First-principles data

r²SCAN+rVV10 gives Mn-site Cr in orthorhombic lithium permanganate [Cmcm, orthorhombic] (doped with 25% chromium) a net spin moment of the cell of 1 μB and a largest spin moment on one atom of 0.490 μB.
DFT-PBEsol gives neutral antisite Al on the P sublattice (next to 3 Al and 1 Ga) in rhombohedral Ga$_{2}$Al$_{2}$NP$_{3}$ [R3m, rhombohedral] (supercell of 32 atoms) (remark: doubtful: the moment doesn't fit the electron count, so bands are partly filled on this k-mesh) a net spin moment of the cell of 0.656 μB and a largest spin moment on one atom of 0.092 μB.
DFT-PBEsol predicts that Si-site Ag (site 2 of 2) in monoclinic silicon(IV) oxide [Cc, monoclinic] (1 of 12 replaced) (remark: doubtful: the cell isn't fully relaxed) has a net spin moment of the cell of 3 μB and a largest spin moment on one atom of 0.792 μB.
r²SCAN+rVV10 gives a neutral Cu vacancy defect in rhombohedral Li$_{3}$CuCl$_{4}$ [R3m, rhombohedral] (supercell of 32 atoms) a net spin moment of the cell of 1 μB and a largest spin moment on one atom of 0.257 μB.
r²SCAN+D3(BJ)-ATM gives Nb-site Mo in pyrochlore calcium pyroniobate (1 of 8 replaced) a net spin moment of the cell of 1 μB and a largest spin moment on one atom of 0.579 μB.
DFT-PBEsol predicts that In substituting for V in UV2O6 [P-31m] (1 in 6) has a net spin moment of the cell of 10 μB and a largest spin moment on one atom of 1.055 μB.
DFT (r2SCAN) predicts that Sr-site vanadium in monoclinic strontium tungsten oxide [C2/c, monoclinic] (1 of 4 replaced) has a net spin moment of the cell of 3 μB and a largest spin moment on one atom of 2.369 μB.
DFT (r2SCAN) gives Sb-site Se in hexagonal Sr$_{3}$BSbO$_{3}$ [P6$_{3}$/mmc, hexagonal] (1 of 6 replaced) a net spin moment of the cell of 0.909 μB and a largest spin moment on one atom of 0.020 μB.
rev-vdW-DF2 predicts that In-site Pb (site 1 of 2) in trigonal In$_{2}$Ga$_{2}$SeTe$_{3}$ [P3m1, trigonal] (1 of 8 replaced) (remark: doubtful) has a net spin moment of the cell of 0.327 μB and a largest spin moment on one atom of 0.057 μB.
revTPSS gives Zn-site Bi (site 2 of 2) in orthorhombic Mg$_{5}$Zn$_{3}$Se$_{8}$ [Cmm2, orthorhombic] (1 of 6 replaced) a net spin moment of the cell of 1 μB and a largest spin moment on one atom of 0.315 μB.
MS0 predicts that Cd substituting for In in InAl4P2As3 [I-4m2] (1 in 5) (remark: doubtful) has a net spin moment of the cell of 0.937 μB.
DFT-PBEsol predicts that a neutral vanadium interstitial in triclinic MgMnVP$_{2}$O$_{8}$F$_{2}$ [P-1, triclinic] (supercell of 30 atoms) has a net spin moment of the cell of 17 μB and a largest spin moment on one atom of 4.211 μB.
PBEsol+D3(BJ) predicts that a neutral Bi vacancy defect (site 1 of 2) in rhombohedral barium bismuth oxide [R3, rhombohedral] (supercell of 30 atoms) (remark: doubtful: the moment doesn't fit the electron count, so bands are partly filled on this k-mesh) has a net spin moment of the cell of 1.869 μB and a largest spin moment on one atom of 0.560 μB.
DFT (r2SCAN) gives O-site Si (next to 1 Ni) in rhombohedral Ba$_{3}$NiO$_{4}$ [R-3c, rhombohedral] (doped with 12.5% silicon) a net spin moment of the cell of 4 μB and a largest spin moment on one atom of 1.403 μB.
DFT-PBEsol predicts that a neutral H vacancy defect (10-fold site) in a sheet of LuH$_{2}$Br (supercell of 32 atoms) (remark: doubtful: the moment doesn't fit the electron count, so bands are partly filled on this k-mesh) has a net spin moment of the cell of 0.778 μB and a largest spin moment on one atom of 0.033 μB.
DFT-PBEsol predicts that Br-site Se (next to 5 Cs and 1 Rb) in orthorhombic Cs$_{3}$RbBr$_{4}$ [Cmmm, orthorhombic] (1 of 16 replaced) has a net spin moment of the cell of 1 μB.